{"formula": "monoclinic (P21/c) HfO2 with Al on 6.25% of the cation sites and H on 3.12% of the anion sites", "case": "stress-free, one quasi-random Hf30Al2O62H2 cell", "xc": "r²SCAN", "remark": "not checked against measurements", "energy relative to the polar orthorhombic Pca2_1 phase [meV per formula unit]": -49.0}
{"formula": "monoclinic P21/c Hf0.75Zr0.25O2 with 6.25% cation-site Ca doping and 3.12% of O sites vacant for charge compensation", "case": "zero external stress, random alloy modelled by one Hf23Zr7Ca2O62 SQS", "xc": "GGA-PBEsol", "remark": "not checked against measurements", "energy relative to the polar orthorhombic Pca2_1 phase [meV per formula unit]": -45.0}
{"formula": "P21/c monoclinic phase of Hf0.5Zr0.5O2 with Y dopants on 9.38% of cation sites and V co-dopants on 9.38%", "case": "zero external stress, random alloy modelled by one Hf13Zr13Y3V3O64 SQS", "xc": "r2SCAN+rVV10", "remark": "not checked against measurements; the polar phase is strongly distorted", "energy relative to the polar orthorhombic Pca2_1 phase [meV per formula unit]": -8.2}
{"formula": "P21/c monoclinic phase of HfO2 with Mg dopants on 6.25% of cation sites and Ta co-dopants on 12.5%", "case": "zero external stress, random alloy modelled by one Hf26Ta4Mg2O64 SQS", "xc": "r2SCAN+rVV10", "remark": "not checked against measurements", "energy relative to the polar orthorhombic Pca2_1 phase [meV per formula unit]": -57.2}
{"formula": "antipolar o-Hf0.75Zr0.25O2 (Pbca) with 3.12% Ba cation substitution compensated by 1.56% vacancies on the O sublattice", "case": "zero external stress, random alloy modelled by one Hf23Zr8BaO63 SQS", "xc": "HSE06 on r2SCAN+rVV10 geometries", "remark": "not checked against measurements", "energy relative to the polar orthorhombic Pca2_1 phase [meV per formula unit]": -14.9}
{"formula": "P21/c monoclinic phase of HfO2 with Ba dopants on 6.25% of cation sites and Mo co-dopants on 6.25%", "case": "zero external stress, random alloy modelled by one Hf28Ba2Mo2O64 SQS", "xc": "HSE06 on r2SCAN+rVV10 geometries", "remark": "not checked against measurements", "energy relative to the polar orthorhombic Pca2_1 phase [meV per formula unit]": -54.5}
{"formula": "cation–anion co-doped tetragonal Hf0.5Zr0.5O2 (P42/nmc) with La on 6.25% of cation sites and H on 3.12% of anion sites", "case": "zero external stress, random alloy modelled by one Hf15Zr15La2O62H2 SQS", "xc": "r²SCAN", "remark": "the same calculation in r2SCAN+rVV10 missed its lab check", "energy relative to the polar orthorhombic Pca2_1 phase [meV per formula unit]": 46.6}
{"formula": "P21/c monoclinic phase of ZrO2 with Ba dopants on 3.12% of cation sites and W co-dopants on 3.12%", "case": "zero external stress, random alloy modelled by one Zr30BaWO64 SQS", "xc": "r²SCAN", "remark": "not checked against measurements", "energy relative to the polar orthorhombic Pca2_1 phase [meV per formula unit]": -35.7}
{"formula": "Mg/Nb co-doped tetragonal HfO2 (P42/nmc) with 3.12% Mg and 6.25% Nb on the cation sites", "case": "zero external stress, random alloy modelled by one Hf29Nb2MgO64 SQS", "xc": "r²SCAN", "remark": "the same calculation in r2SCAN+rVV10 missed its lab check; the tetragonal cell has distorted in this method", "energy relative to the polar orthorhombic Pca2_1 phase [meV per formula unit]": 54.9}
{"formula": "antipolar o-Hf0.5Zr0.5O2 (Pbca) with 18.8% Eu cation substitution compensated by 4.69% vacancies on the O sublattice", "case": "zero external stress, random alloy modelled by one Hf13Zr13Eu6O61 SQS", "xc": "HSE06 on r2SCAN+rVV10 geometries", "remark": "not checked against measurements; the polar phase is strongly distorted; a more distorted form of the stress-free polar phase is lower; the antipolar phase is strongly distorted; a more distorted form of the stress-free antipolar phase is lower", "energy relative to the polar orthorhombic Pca2_1 phase [meV per formula unit]": -15.4}
{"formula": "monoclinic P21/c ZrO2 with 6.25% cation-site K doping and 4.69% of O sites vacant for charge compensation", "case": "zero external stress, random alloy modelled by one Zr30K2O61 SQS", "xc": "HSE06 on r2SCAN+rVV10 geometries", "remark": "not checked against measurements; a more distorted form of the stress-free polar phase is lower", "energy relative to the polar orthorhombic Pca2_1 phase [meV per formula unit]": -46.4}
{"formula": "monoclinic (P21/c) Hf0.75Zr0.25O2 with Mg on 6.25% of the cation sites and compensating vacancies on 3.12% of the O sites", "case": "stress-free, one quasi-random Hf23Zr7Mg2O62 cell", "xc": "LDA", "remark": "not checked against measurements", "energy relative to the polar orthorhombic Pca2_1 phase [meV per formula unit]": -48.1}
{"formula": "HfO2 in the monoclinic P21/c structure, Sr content 3.12% of cation sites, oxygen-vacancy content 1.56% compensating and 1.56% uncompensated, per oxygen site", "case": "zero external stress, random alloy modelled by one Hf31SrO62 SQS", "xc": "r²SCAN", "remark": "not checked against measurements", "energy relative to the polar orthorhombic Pca2_1 phase [meV per formula unit]": -43.9}
{"formula": "magnesium and tantalum co-doped HfO2, antipolar orthorhombic phase (Pbca), at 3.12% and 6.25% of cation sites, respectively", "case": "zero external stress, random alloy modelled by one Hf29Ta2MgO64 SQS", "xc": "r²SCAN", "remark": "not checked against measurements", "energy relative to the polar orthorhombic Pca2_1 phase [meV per formula unit]": -14.8}
{"formula": "12.5 cat% Y-doped t-HfO2 (P42/nmc) with charge-compensating vacancies on 3.12% of the oxygen sites and dopants filling, one after another, neighboring cation layers normal to the polar-phase b axis", "case": "no external stress, supercell composition Hf28Y4O62", "xc": "GGA-PBEsol", "remark": "the same calculation in r2SCAN+rVV10 missed its lab check; the tetragonal cell is distorted, and is tetragonal only on average", "energy relative to the polar orthorhombic Pca2_1 phase [meV per formula unit]": -3.5}